MACE-MPA-0 (machine-learned potential) gives rhombohedral BiCu$_{3}$S$_{3}$ [No. 148] a lowest zone-center optical phonon frequency (negative if imaginary) of 23.93 1/cm.
MACE-MPA-0 (machine-learned potential) predicts that Sr2ZrNbO6 [P4/m] has a lowest zone-center optical phonon frequency (negative if imaginary) of 20.63 1/cm.